According to rev-vdW-DF2, ordered Hf0.5Ti0.5Ge2 (C2/m) has a DOS within ~0.4 eV of EF of 0.617 states/eV per atom.